Computed values

1. cobalt nickel silicide CoNiSi (P6̄2m, No. 189): DFT-PBE shear elastic modulus 84 GPa, Young's modulus E 223 GPa
2. Li3ZrN2 (P-3m1): DFT-r2SCAN ρ_calc 4.36 g/cc, formation energy ΔE_cp relative to the most competing phases 288 meV atom⁻¹, cohesion energy 4.14 eV atom⁻¹, N(E_F) 0.18 per eV per atom